Calculated properties

Formula  Symmetry  System  Functional  ΔV/V [%]
tetragonal SrO₂  I4/mmm  under an applied pressure of 6 GPa  HSE  -6.170
trigonal Ga₄NP₃  P3m1  under an applied pressure of 6 GPa  r²SCAN  -5.246